Computed values

When Hg2CuSbS4 [I-42m] is calculated with PBEsol (remark: without LO-TO splitting), the highest phonon wavenumber at q = 0 (without LO–TO splitting) is 288 cm-1.
We ran PBEsol on CrMo3Ru2 [R-3m] ((11-20)-plane biaxial strain: +1.2%) (remark: without LO-TO splitting) and found that its highest phonon wavenumber at q = 0 (without LO–TO splitting) is 388 cm-1.
We ran EAM (force field) on Au2Al3 [P-3m1] (remark: without LO-TO splitting) and found that its highest phonon wavenumber at q = 0 (without LO–TO splitting) is 254 cm-1.
When NaLiBe2As2 [P-3m1] is calculated with PET-OMat-S (machine-learned potential) (remark: without LO-TO splitting), the highest phonon wavenumber at q = 0 (without LO–TO splitting) is 584 cm-1.
When Ba2HgO2Br2 [C2/m] (uniaxial [001] strain of +2.4%) is calculated with r²SCAN (remark: without LO-TO splitting), the highest phonon wavenumber at q = 0 (without LO–TO splitting) is 586 cm-1.
When ordered Mo1.5W1.5Pt [R32] is calculated with EAM (force field) (remark: without LO-TO splitting), the highest phonon wavenumber at q = 0 (without LO–TO splitting) is 320 cm-1.
We ran r²SCAN on cubic antiperovskite Mg3NSb (P = 2 GPa) (remark: without LO-TO splitting) and found that its highest phonon wavenumber at q = 0 (without LO–TO splitting) is 483 cm-1.
We ran PBEsol on Ba2Sb2O5 [P21/c] (remark: without LO-TO splitting) and found that its highest phonon wavenumber at q = 0 (without LO–TO splitting) is 628 cm-1.
When BaPbSe2 [P63/mmc] (in the unit cell of BaCaSe2) is calculated with SG4 (remark: without LO-TO splitting), the highest phonon wavenumber at q = 0 (without LO–TO splitting) is 179 cm-1.
When ordered Zn0.25Hg0.75Se [I-42m] is calculated with r²SCAN (remark: without LO-TO splitting), the highest phonon wavenumber at q = 0 (without LO–TO splitting) is 201 cm-1.
When SiC2N4 [Pn-3m] (P = 1 GPa) is calculated with r²SCAN (remark: without LO-TO splitting), the highest phonon wavenumber at q = 0 (without LO–TO splitting) is 2478 cm-1.
We ran r²SCAN on ordered Si0.5Sn0.5 [P3m1] (remark: without LO-TO splitting) and found that its highest phonon wavenumber at q = 0 (without LO–TO splitting) is 351 cm-1.
We ran HSE06 on zirconium nitride [P-62m] (remark: without LO-TO splitting) and found that its highest phonon wavenumber at q = 0 (without LO–TO splitting) is 711 cm-1.
We ran LDA on BaNiO2 [Cmcm] (sheared by +3.6% between the [001] and [010] axes) (remark: without LO-TO splitting) and found that its highest phonon wavenumber at q = 0 (without LO–TO splitting) is 608 cm-1.
When LaYPt2 [Amm2] (-0.8% biaxial strain in the (001) plane) is calculated with MACE-MPA-0 (machine-learned potential) (remark: without LO-TO splitting), the highest phonon wavenumber at q = 0 (without LO–TO splitting) is 128 cm-1.
When LaAuAl5 [P4/mmm] is calculated with PBEsol (remark: without LO-TO splitting), the highest phonon wavenumber at q = 0 (without LO–TO splitting) is 310 cm-1.
When ZrTi2Te6 [P-31m] is calculated with r2SCAN+rVV10 (remark: without LO-TO splitting), the highest phonon wavenumber at q = 0 (without LO–TO splitting) is 254 cm-1.
When W2Co [Fmmm] is calculated with PET-OMAD-S (machine-learned potential) (remark: without LO-TO splitting), the highest phonon wavenumber at q = 0 (without LO–TO splitting) is 252 cm-1.
When Sc2SnO5 [Cmc21] is calculated with PBEsol (remark: without LO-TO splitting), the highest phonon wavenumber at q = 0 (without LO–TO splitting) is 675 cm-1.
When MoAlB4 [P6/mmm] (uniaxial [1-100] strain of -2.4%) is calculated with r²SCAN (remark: without LO-TO splitting), the highest phonon wavenumber at q = 0 (without LO–TO splitting) is 960 cm-1.
When LaSc3S4 [Pm-3m] ((001)-plane biaxial strain: +1.5%) is calculated with r²SCAN (remark: without LO-TO splitting), the highest phonon wavenumber at q = 0 (without LO–TO splitting) is 383 cm-1.
We ran PET-OMAD-S (machine-learned potential) on Mo2Si [P-31m] (remark: without LO-TO splitting) and found that its highest phonon wavenumber at q = 0 (without LO–TO splitting) is 482 cm-1.
When In4GaP4As [I-4m2] (at 1 GPa) is calculated with PET-OMAD-S (machine-learned potential) (remark: without LO-TO splitting), the highest phonon wavenumber at q = 0 (without LO–TO splitting) is 337 cm-1.
When BaMgO2 [P4/nmm] is calculated with SevenNet-l3i5 (machine-learned potential) (remark: without LO-TO splitting), the highest phonon wavenumber at q = 0 (without LO–TO splitting) is 507 cm-1.